First-principles data

crystal  space group  method  magnetization M [Bohr magnetons per atom]
dilithium metasilicate  Cmc2_1  r2SCAN  0.00